formula & space group & functional & result \\
\hline
monoclinic Sn$_{3}$VMo$_{3}$SbO$_{16}$ & Pm, No. 6 & r²SCAN & fraction of the Wulff shape covered by the predominant {hkl} family 37 % \\
hexagonal WAlC$_{2}$ (10$\bar{1}$2) surface & P6$_{3}$/mmc, No. 194 & r²SCAN & surface energy 1.5 J/m^2 \\